SevenNet-l3i5 (machine-learned potential) gives GeSiO2S2 [No. 5] a lowest zone-center optical phonon frequency (negative if imaginary) of 61.41 cm^-1.